crystal	method	remark	reaction threshold energy from thermochemistry at 0 K [eV]
dissociative attachment process e + NbBr<sub>3</sub> → Br + NbBr<sub>2</sub>⁻ in the gas phase	ωB97M-V//ωB97X-D3(BJ)	not checked against measurements; a ground state's spin is unsure	1.93
gas-phase dissociative electron attachment e⁻ + AlMe2(SiCl3) → AlMe(SiCl3) + CH3⁻	ωB97M-V//ωB97X-D3(BJ)	not checked against measurements	3.50